{"formula": "monoclinic hafnia", "case": "magnesium–sulfur complex (Mg_{Hf}–S_{O}), charge -1, spin 1/2, on the O site with 3 Hf at a mean 2.08 Å, about C1 symmetry, nucleus: Mg with 4 O at 1.95 to 2.21 Å and 1 S at 2.36 Å, part of the defect, 2.36 Å from the atom with the most spin", "xc": "DD-PBE0 on HSE06 geometries", "remark": "this charge is never the stable one; the isotropic part lacks core polarization", "isotropic ²⁵Mg hyperfine coupling a [MHz]": -0.87, "axial ²⁵Mg hyperfine coupling b (A∥ = a + 2b) [MHz]": -0.44}